{"compound": "gaseous MnBr2⁺", "system": "quintet, cation of: manganese dibromide", "method": "r²SCAN-D4//ωB97X-D3(BJ)", "septet electronic energy relative to the quintet [eV]": 0.33}
{"compound": "gaseous CrF⁻", "system": "quintet, anion of: chromium monofluoride", "method": "ωB97M-V//ωB97X-D3(BJ)", "septet electronic energy relative to the quintet [eV]": 0.37}
{"compound": "gaseous MnO⁺", "system": "quintet, cation of: manganese monoxide", "method": "B2GP-PLYP-D3(BJ)//ωB97X-D3(BJ)", "septet electronic energy relative to the quintet [eV]": 0.38}
{"compound": "gaseous MnCp(OH)⁻", "system": "quintet, anion of: (cyclopentadienyl)(hydroxo)manganese", "method": "ωB97M-V//ωB97X-D3(BJ)", "septet electronic energy relative to the quintet [eV]": 0.48}
{"compound": "gaseous Mo(allyl)⁻", "system": "quintet, anion of: (allyl)molybdenum", "method": "r²SCAN-D4//ωB97X-D3(BJ)", "remark": "a ground state's spin is unsure", "septet electronic energy relative to the quintet [eV]": 0.26}
{"compound": "gaseous MnCp(NH2)⁻", "system": "quintet, anion of: amido(cyclopentadienyl)manganese", "method": "r²SCAN-D4//ωB97X-D3(BJ)", "septet electronic energy relative to the quintet [eV]": 0.23}